DFT results

[DFT (r2SCAN)] bcc iron, (001) facet, film thickness 5.7 Å: electron work function = 3.74 eV; vs measured: work function 4.68 eV (bcc, single crystal, (001) face)
[DFT (LDA)] Sn2VSSe5 [Cm, no. 8], two-dimensional crystal, 2 layers thick (remark: doubtful): electron work function = 5.92 eV